Pt2NiCuAl5 (P3m1) by MACE-MPA-0 (machine-learned potential) (remark: without LO-TO splitting) -> highest Γ-point phonon frequency 293 1/cm